Calculations on MgRhZn (I4mm, No. 107) with r²SCAN yield a ρ0λ within the basal plane of 16.06 10⁻¹⁶ Ω m² and a ρλ figure of merit for c-axis transport of 10.99 10⁻¹⁶ Ω m².

With r²SCAN, we obtain for Sr2IrNi2 (Immm, No. 71) an electron-phonon coupling strength λ of 0.212 and an electronic MFP λe (T = 300 K) of 10.16 nm.